First-principles data

1. inward hopping of C at the Rh (110) facet, carbon at 1.6 atoms per nm², moving from its lowest energy minimum at depths up to 2.15 Å to its lowest at depths of 2.15 to 4.3 Å: rev-vdW-DF2 + harmonic transition-state theory log10 of the rate constant in s⁻¹ (200 °C) -8.2, log10 of the rate constant in s⁻¹ (300 °C) -4.5, log10 of the rate constant in s⁻¹ (400 °C) -1.9
2. amorphous indium gallium zinc oxide with an atomic ratio of In:Ga:Zn = 1:1:2, O atom (bonded to 2 In and 2 Zn at 2.01 to 2.31 Å), melt-quench model no. 4, without defects: HSE06 on r2SCAN geometries (remark: such values missed their lab check; a learned potential made the glass; the sign means little, as η is near 1) quadrupole coupling C_Q of ¹⁷O -3.08 MHz